DFT-PBEsol predicts that Rb2NiBr5 [I4mm] (remark: without LO-TO splitting) has a highest optical phonon frequency at Γ of 283 1/cm.
WC predicts that a P substitutional on O (4-fold site) in RbCrS2O8 [P-3] (1-in-24 replacement) has a largest on-site spin moment of 2.365 Bohr magnetons.
r2SCAN+D4 gives InAlS2 [I4/mcm] a calculated band-gap energy of 0.00 eV.
LDA (VWN) gives a neutral Se-on-Te antisite (next to 2 Mo and 1 W) in a sheet of WMo2Se3Te3 (27-atom cell) a calculated largest eigenvalue gap in the neighborhood of the Fermi level of 1.306 eV and a calculated energy gap between occupied and unoccupied states of 1.306 eV.
DFT-r2SCAN gives the Cs4RhO4 (010) surface [C2/m] (6.6 Å slab) a net spin moment of 0.33 μ_B/atom.
PET-OMat-S (machine-learned potential) gives Cr3Co [Cmcm] a minimum optical phonon frequency ω_min at the Γ point (imaginary modes negative) of 126.1 1/cm.
DFT-r2SCAN predicts that a neutral vacancy on the Rb sublattice in RbNbAsO5Cl [P4/nmm] (calculated in a cell of 36 atoms) has an average outward breathing displacement of the defect's nearest neighbours of 0.073 Å and a largest displacement magnitude among host-lattice atoms of 0.133 Å.
MS2 predicts that a neutral vacancy on the Ge sublattice in Mn4FeGe3 [P-31m] (vs. pure elements, 32 atoms/cell) (remark: doubtful: it includes the strain energy of another functional's geometry) has an E_form of 2.49 eV.